DFT results

crystal & space group & system & method & workfunction [eV] & expt. \\
\hline
hexagonal BNdPt$_{2}$ & P6$_{2}$22 & (10-10)-oriented surface, half a plane of Pt termination above NdB & r²SCAN & 3.81 & - \\
monoclinic C$_{4}$TaTi$_{5}$ & C2/m & (100)-oriented surface, Ti$_{2}$C termination above TiTaC$_{2}$ & r²SCAN & 3.53 & - \\
EuPt4In & F-43m & (100) surface, ending in half a plane of In over 2 Pt & r²SCAN & 4.58 & - \\
TiBi2 & Fddd & (010) surface, ending in Bi over Ti2Bi2 & r²SCAN & 4.16 & - \\
Pd2GdGe2 & I4/mmm, no. 139 & (101) face, Gd termination above Pd & r²SCAN & 2.65 & - \\
Sr2Pt3AuSi4 & P-4m2 & (101) surface, ending in half a plane of Sr over AuSi & r²SCAN & 2.83 & - \\
monoclinic Gd$_{5}$Ir$_{2}$ & C2/c & (110)-oriented surface, Gd termination above Ir & r²SCAN & 2.98 & - \\
tetragonal N$_{5}$Ta$_{4}$ & I4/m & (110)-oriented surface, N termination above Ta & r²SCAN & 3.60 & - \\
orthorhombic B$_{4}$Ta$_{3}$ & Immm & (112)-oriented surface, B termination above TaB & r²SCAN & 4.40 & - \\
tetragonal Ag$_{2}$AuS$_{4}$Si & I-42m & (101)-oriented surface, half a plane of Au termination above S & r²SCAN & 6.03 & - \\
Rh2GeSb & Pmc21 & (010) surface, ending in Sb over Rh & r²SCAN & 4.81 & - \\
antiperovskite OPbSr$_{3}$ & - & (111)-oriented surface, Sr$_{3}$Pb termination above O & r²SCAN+rVV10 & 3.17 & - \\
Sc5AsS4 & Immm & (001) surface, ending in half a plane of ScS over ScS and ScAs & r²SCAN & 2.54 & - \\
orthorhombic La$_{4}$NiSn$_{8}$ & Pmm2 & (001)-oriented surface, 2 Sn termination above La, Sn and Sn & r²SCAN & 4.74 & - \\
orthorhombic LaPd & Cmcm & (001)-oriented surface, LaPd termination above LaPd & r²SCAN & 3.02 & - \\
rhombohedral C$_{4}$Hf$_{3}$Mo & R-3m & (01-18)-oriented surface, C4Hf3Mo termination above C4Hf3Mo & r²SCAN & 3.64 & - \\
alpha-Co & P6$_{3}$/mmc & (10-11)-oriented surface, Co termination above Co & r²SCAN & 4.68 & Co (P63/mmc): work function 5 eV (approximate mid-value of reported values) \\
tetragonal Ge$_{2}$LaMgPt & I-4m2 & (101)-oriented surface, La termination above Pt & r²SCAN & 2.25 & - \\
tetragonal Cu$_{2}$FeSe$_{4}$Sn & I-42m & (110)-oriented surface, FeSnSe$_{2}$ termination above Se & r²SCAN & 5.32 & - \\
rock salt MnN & Fm-3m & (100)-oriented surface, MnN termination above MnN & r²SCAN & 3.75 & - \\
tetragonal Ge$_{2}$LaNi$_{2}$ & I4/mmm & (101)-oriented surface, Ge termination above Ni & r²SCAN & 4.54 & - \\
tetragonal Mn$_{11}$Pd$_{21}$ & P4/mmm & (111)-oriented surface, Mn$_{7}$Pd$_{9}$ termination above Mn$_{4}$Pd$_{12}$ & r²SCAN & 4.59 & - \\
orthorhombic Ca$_{7}$In$_{3}$O$_{2}$ & Cmmm & (010)-oriented surface, Ca$_{2}$O termination above CaIn & r²SCAN & 2.57 & - \\
SrLaGa4 & P6/mmm & (10-12) surface, ending in Ga over Ga and SrLa & r²SCAN & 3.59 & - \\
6H-perovskite Ba$_{3}$Ir$_{2}$O$_{9}$Y & - & (10-11)-oriented surface, BaO termination above Y and Ba$_{2}$O$_{6}$ & r²SCAN & 2.12 & - \\
antiperovskite CCo$_{3}$Mg & - & (110)-oriented surface, MgCoC termination above 2 Co & r²SCAN & 3.73 & - \\
triclinic Cu$_{4}$NiS$_{7}$Si$_{2}$ & P1 & (-111)-oriented surface, S termination above Cu and S & r²SCAN & 5.73 & - \\
tetragonal Al$_{2}$Tb$_{3}$ & P4$_{2}$/mnm & (100)-oriented surface, half a plane of Tb termination above 2 Al & r²SCAN & 3.26 & - \\
Nb5Si3B & P63/mcm & (10-11) surface, ending in half a plane of Nb2B over NbSi & r²SCAN & 3.97 & - \\
orthorhombic ordered ScIn$_{0.25}$Al$_{0.75}$ & Pmma & (100)-oriented surface, Sc$_{2}$Al$_{2}$ termination above Sc$_{2}$InAl & r²SCAN & 3.99 & - \\
trigonal Ge$_{2}$LaMgPd$_{2}$ & P-3m1 & (0001)-oriented surface, Ge termination above Pd & r²SCAN & 4.87 & - \\
orthorhombic AsTeTi & Immm & (011)-oriented surface, Te termination above As & r²SCAN & 4.98 & - \\